[SCAN] RbTaSe₂ (rubidium tantalum selenide) in P6̄m2: formation enthalpy = -0.95 eV per atom